Simulation summary

Task: estimate the r2SCAN+U result for Mn3FeCr8O16 (Cm).
Answer: ⟨q_Bader⟩(Mn) 1.50 e, ⟨q_Bader⟩(Fe) 1.44 e, ⟨q_Bader⟩(Cr) 1.85 e and ⟨q_Bader⟩(O) -1.30 e